First-principles data

[r2SCAN+rVV10] SiO₂(0001) (α-quartz) with a surface hydroxyl density of 9.7 nm⁻² in the form of geminal silanols, etch step (*O)SiF3 + CF2(g) → SiF3-CF2-*O (CF2 inserting into the Si-O back bond; once the site has reacted with 1 HF), 1.44 nm² surface cell (remark: this method missed its lab check on barriers; a higher saddle may lie on the way): Ea from the adsorbed state = 1.26 eV, energy of the transition state relative to the isolated reactants = 0.84 eV, barrier height for the reverse reaction = 1.57 eV
[ωB97M-V//r2SCAN+rVV10 with a CCSD(T) cluster correction] Si(100)-(2×1), with one OH and one H on each dimer, and every OH on the same side of the row, etch step (*Si)2(*SiH)Si(OH) + H2O(g) → (*Si)2Si(OH)2 + *SiH2 (H2O breaking the Si-Si dimer bond), 1.18 nm² cell (remark: r2SCAN+rVV10 missed its lab check on barriers): Ea from the adsorbed state = 1.62 eV, energy of the transition state relative to the isolated reactants = 1.02 eV, barrier height for the reverse reaction = 2.04 eV